Computed values

compound & space group & system & theory & E$_{vac}$ − E$_{F}$ [eV] \\
\hline
Ti$_{2}$Ta$_{3}$Au$_{2}$ & #139 & (0 0 1) surface plane & r2SCAN meta-GGA & 4.57 \\